First-principles data

Compound  Case  Theory  Remark  net spin magnetization summed over all Au sites [electrons]  net spin magnetization summed over all Mn sites [electrons]  net spin magnetization summed over all Si sites [electrons]
diamond cubic Si  Mn_{i}–Au_{Si} complex, spin-5/2 defect with charge -1 in a roughly C_3v configuration  HSE06  sensitive to the k-mesh  0.04  4.17  0.79